{"compound": "Pb2KTlI6", "space_group": "P4/mmm", "method": "DFT (PBEsol)", "me* [m_0]": 0.16}
{"compound": "ordered AlAs0.5Sb0.5", "space_group": "P3m1", "system": "+2% [1-100] uniaxial strain, lateral dimensions fixed", "method": "DFT (LDA)", "calculated lowest direct band-gap energy E_dir [eV]": 0.305}
{"compound": "Ag3Zn3Sn2", "space_group": "Pm", "system": "+0.5% biaxial strain in the (010) plane", "method": "MACE-MPA-0 (machine-learned potential)", "mean atomic volume [Å³ per atom]": 19.7}
{"compound": "AuNa5O2S", "space_group": "P4/mmm", "system": "-0.8% (001) biaxial strain", "method": "DFT (PBE)", "εzz (z normal to the (001) plane) [%]": 0.377}
{"compound": "CdBi2S4", "space_group": "I-42d", "system": "under 6 GPa pressure", "method": "DFT (LDA)", "mean atomic volume [Å³ per atom]": 19.9}
{"compound": "ScTlF4", "space_group": "P4/mmm", "system": "+2% [001] uniaxial strain", "method": "PBE0", "calculated energy gap [eV]": 6.66}
{"compound": "rhombohedral TiBaO3", "system": "+1% (0001) biaxial strain", "method": "GW (G₀W₀@LDA)", "calculated lowest direct band-gap energy E_dir [eV]": 4.486, "experiment": "unstrained TiBaO3 (tetragonal, P4mm): smallest direct gap 3.13 eV (single crystal, 298 K, from k^2 extrapolation, optical absorption edge)"}
{"compound": "ordered Hf0.5Zr0.5", "space_group": "P-6m2", "system": "under 1.5 GPa pressure", "method": "MACE-MPA-0 (machine-learned potential)", "mean atomic volume [Å³ per atom]": 22.7}
{"compound": "ordered MoS0.25Se0.25Te1.5", "space_group": "P3m1", "system": "-1.6% (0001) biaxial strain", "method": "hybrid DFT (HSE06)", "calculated lowest direct band-gap energy E_dir [eV]": 0.783}
{"compound": "ordered In0.25Sc0.5Al0.25N", "space_group": "P3m1", "method": "PET-OMAD-S (machine-learned potential)", "bulk modulus B0 [GPa]": 149}
{"compound": "ordered W0.5Mo0.5TaS4", "space_group": "P3m1", "system": "-0.5% (0001) biaxial strain", "method": "DFT (LDA)", "calculated energy gap [eV]": 0.00}
{"compound": "In3As2Sb", "space_group": "Cm", "method": "DFT (r2SCAN)", "mass per unit volume [g/cm3]": 5.561, "mean NN distance [Å]": 2.678, "a [Å]": 14.67, "unit-cell parameter b [Å]": 4.428, "lattice constant c [Å]": 12.51, "angle between the a and c axes of the conventional cell [deg]": 115.1}